tetragonal V2NiIn5 (P4/mbm) by DFT (LDA) -> volume per atom 17.5 Å³ per atom
orthorhombic NbWMn6 (Cmme) by DFT (r2SCAN) -> volume per atom 15.6 Å³ per atom